DFT results

Q: What does rev-vdW-DF2 give for AlH2(EtCp) adsorbed on Al/Co-terminated CoAl(110) (remark: some starts fell apart, so it may be short-lived)?
A: The Al-C bond length within the adsorbate is 2.21 Å and the longest Al-H bond length within the adsorbate is 1.95 Å.